## Sr5Ca3Mn5Ti3O24 (space group P1)
r2SCAN+U results
computed band gap: 1.03 eV